DFT results

When an aluminum substitutional on gallium next to the nitrogen self-interstitial in GaN (gallium mononitride) (charge +2, spin 1/2, about C1 symmetry, nucleus: Ga with 4 N at 1.89 to 2.06 Å, 2.84 Å from the atom with the most spin) is calculated with HSE06 hybrid DFT, the ⁶⁹Ga quadrupole coupling constant is 67.2 MHz, the asymmetry of the EFG tensor is 0.03, the Voronoi spin population of the atom is 0.039 electrons, the s contribution to the site's PAW-sphere spin magnetisation is 0.005 electrons, the PAW-sphere p spin population of the atom is 0.033 electrons and the atomic d spin population ρd (PAW sphere) is 0.009 electrons.